DFT results

rev-vdW-DF2 gives a neutral selenium-site vacancy (site 1 of 8) in Hf2ZrTiSe8 in P3m1, trigonal (36 atoms per supercell, pure elements as reference) a defect formation energy of 3.7 eV.

PBEsol gives a neutral lead-site vacancy (site 1 of 4) in Pb4Sn3S6Se in Cm, monoclinic (42 atoms per supercell, pure elements as reference) (remark: doubtful) a defect formation energy of 1.1 eV.

r²SCAN gives a neutral cadmium-site vacancy (site 2 of 2) in Cd3SnS4 in P4/mmm, tetragonal (32 atoms per supercell, pure elements as reference) (remark: doubtful) a defect formation energy of 1.4 eV.

LDA gives a neutral F interstitial in RbBeCl3 in Cmc21 (30-atom cell, from the pure elements) (remark: doubtful: it includes the strain energy of another functional's geometry) a defect formation energy of -1.6 eV.